Compound, Theory, B-Br distance (reacting bond in the first reactant) [Å], B-Br Mayer bond order (reacting bond in the first reactant), Hirshfeld charge on the B in the first reactant [e], Al-N distance (reacting bond in the second reactant) [Å], Al-N Mayer bond order (reacting bond in the second reactant), Hirshfeld charge on the Al in the second reactant [e]
gas-phase ligand exchange BBr3 + Al(N(CH3)2)3 → BBr2N(CH3)2 + Al(N(CH3)2)2Br, ωB97X-D3(BJ), 1.89, 1.38, 0.09, 1.78, 1.11, 0.58